First-principles data

Within HSE06, orthorhombic Ag1 Ba1 Pd1 Sr1 (Amm2) is found to have a volume per atom of 32.2 Å³/atom.
tetragonal Ti1 Zn1 (P4/nmm) (in the unit cell of TiAg) was studied in HSE06, where its density of states N(E) averaged over approximately EF ± 0.2 eV equals 0.690 states/eV per atom.
Within vdW-DF-cx, orthorhombic ordered Ba0.5Sr0.5MnSnSb (Amm2) (remark: doubtful: it includes the strain energy of another functional's geometry) is found to have an energy relative to the composition-weighted average of BaMnSnSb and SrMnSnSb in their Cmcm forms of 3.645 meV/atom.
Within MGGAC, SnTe (Pnma) (-3% biaxial strain in the (100) plane) is found to have a density of states N(E) averaged over approximately EF ± 0.2 eV of 0.044 states/eV per atom.